First-principles data

[PBE+D3(BJ)] ordered In0.5Ga0.5S [#160], germanium substituting for gallium, 1 in 7: lattice constant a = 3.747 Å, lattice constant c = 23.63 Å, mean distance from the doped site to its 4 nearest neighbours = 2.542 Å, change in volume per atom = 0.906 %
[rev-vdW-DF2] tin molybdenum selenide (SnMoSe4) [#187], arsenic substituting for selenium (next to 3 Mo), 1 in 16: lattice constant a = 3.553 Å, lattice constant c = 12.34 Å, mean distance from the doped site to its 3 nearest neighbours = 2.603 Å, change in volume per atom = -1.903 %
[r2SCAN meta-GGA] Zn3SeTe2 [P3m1], Ga substituting for Zn (site 5 of 6), 5.56% Ga: lattice constant a = 4.223 Å, lattice constant c = 20.86 Å, mean distance from the doped site to its 4 nearest neighbours = 2.730 Å, change in volume per atom = 0.952 %
[GGA-PBE] zinc blende hafnium(IV) carbide [#216]: lattice constant a = 5.055 Å, density = 9.794 g/cm³, mean distance to the nearest neighbour = 2.189 Å, mean distance from Hf to its 4 nearest neighbours = 2.189 Å [observed: HfC (cubic, Fm-3m): density 12.76 g/cm³ (theoretical density)]
[PBE+D3(BJ)] ordered Al0.5In0.5N [#156]: lattice constant a = 3.048 Å, lattice constant c = 15.96 Å
[GGA-PBEsol] CoPd [P3m1]: lattice constant a = 2.645 Å, lattice constant c = 16.79 Å
[GGA-PBEsol] intermetallic TiVMnFe [#99]: lattice constant a = 2.872 Å, lattice constant c = 5.773 Å, density = 7.306 g/cm³, mean distance to the nearest neighbour = 2.470 Å, shortest distance between two atoms = 2.440 Å
[GGA-PBE] Hf4CN3 [C2/m]: lattice constant a = 10.71 Å, lattice constant b = 3.228 Å, lattice constant c = 5.590 Å, density = 13.41 g/cm³, mean distance to the nearest neighbour = 2.268 Å, β of the conventional cell = 99.97 °